First-principles data

Compound, Symmetry, System, Functional, Remark, Surface formation energy [J m⁻²]
As4SeS2, R-3m, (10-14) surface, r²SCAN+D4, perhaps lowered by a distortion, 0.41
trigonal titanium oxide Ti6O(2-1-11) surface, "P-31m, #162", -, r2SCAN, -, 2.04
MgNiGe2O6, R3, (0001) surface, r²SCAN+U, -, 1.11
hexagonal intermetallic La2In(10-10) surface, "P-6m2, #187", -, r2SCAN, -, 0.91
tetragonal gallium molybdenum oxide Ga2MoO6(211) surface, "P4_2/mnm, #136", -, r²SCAN+rVV10, -, 1.00
Ta4ZnB, P4/mcc, (110) surface, r2SCAN, -, 2.87
orthorhombic zirconium cobalt germanide Zr2Co3Ge4(010) surface, "Cmce, #64", spin polarisation off, r2SCAN, -, 1.69
monoclinic Cu1 Se1 Te1 Y1(011) surface, "P2_1/c, #14", -, r²SCAN+rVV10, -, 0.68
tetragonal strontium copper tellurate (Sr2CuTeO6), "I4/m, #87", (101) surface, r2SCAN, perhaps lowered by a distortion, 1.34
tetragonal lithium nickel niobium oxide LiNiNbO4(100) surface, "P4_322, #95", -, r2SCAN, -, 1.05
monoclinic niobium vanadium carbide Nb2VC2(201) surface, "C2/m, #12", -, PBEsol, -, 2.53
orthorhombic tantalum nickel boride TaNiB2(101) surface, "Pnma, #62", spin polarisation off, r²SCAN+rVV10, -, 3.45